Computed values

formula & case & functional & remark & transition-state energy relative to the separated reactants [eV] & energy barrier with respect to the adsorbed state [eV] & ΔE‡ shift of the TS level by the inhibitor (inhibited − uninhibited, best site on each) [eV] \\
\hline
methylated amorphous SiO$_{2}$ as a model for SiOCH, with 2.8 Si–CH$_{3}$ nm⁻² and 1.4 OH nm⁻² & reaction O-H* + Ru(acac)2(CO)2 → O-Ru(acac)(CO)2* + Hacac (Ru(acac)2(CO)2 = bis(acetylacetonato)dicarbonylruthenium) at a full inhibitor layer of bis(dimethylamino)dimethylsilane (bound by SiMe2(NMe2)2 + H* → SiC4H12N* + C2H7N; 0.7 per nm²), 1.45 nm² surface unit cell & ωB97M-V//r²SCAN+rVV10 & not checked against measurements; from a constrained structure, not a true saddle; one patch of a glass that a learned potential made; the slab may have a lower form & 0.43 & 1.32 & 0.23 \\